Computed values

At the transition-state theory with Eckart tunneling on PBE0-D3(BJ)//ωB97X-D3(BJ) level, the gas-phase ligand-exchange reaction ZnCl2 + SiH2Cl2 → ZnHCl + SiHCl3 (remark: not checked against measurements) shows a log10 of the rate constant in cm³ molecule⁻¹ s⁻¹ (100 °C, high-pressure limit) of -24.6, a log10 of the rate constant in cm³ molecule⁻¹ s⁻¹ (200 °C, high-pressure limit) of -22.3, a log10 of the rate constant in cm³ molecule⁻¹ s⁻¹ (300 °C, high-pressure limit) of -20.8 and a log10 of the rate constant in cm³ molecule⁻¹ s⁻¹ (400 °C, high-pressure limit) of -19.8.